Simulation summary

1. Zr₂Si₂TeSe [P4mm]: OFR2 (remark: doubtful) D(E) averaged from about 0.4 eV below to about 0.4 eV above E_F 0.174 states/eV per atom
2. NiPd₅ [R32]: r²SCAN D(E) averaged from about 0.2 eV below to about 0.2 eV above E_F 1.192 states/eV per atom, spin polarisation of the electronic states near the Fermi level -67.01 %, largest local spin magnetic moment μ_spin 1.192 μB
3. SnGa₆AgCa₂ [C222], Ba substitutional on Ca (Ba_Ca), on 1 of 6 sublattice sites: r²SCAN substitution energy -0.30 eV
4. (110) B2 RuHf surface, film thickness 4.5 Å: r²SCAN ⟨d_NN⟩ 2.635 Å, slab thickness between the outermost nuclei 2.215 Å, shortest interatomic distance 2.635 Å
5. YClBr₂ [C2/m], 2D form, 2-layer-thick film: LDA VBM depth below vacuum 7.79 eV
6. InCdAsS [R3m]: PET-MAD-S 1.6+D3(BJ) (machine-learned potential) E_form -0.59 eV atom⁻¹
7. AlWTaTi [P4mm]: r²SCAN+SOC E_form -0.25 eV atom⁻¹
8. GaAu₂Mg₃Ca₂ [Cm]: GGA-PBEsol (remark: without LO-TO splitting) highest phonon wavenumber at q = 0 (without LO–TO splitting) 267 1/cm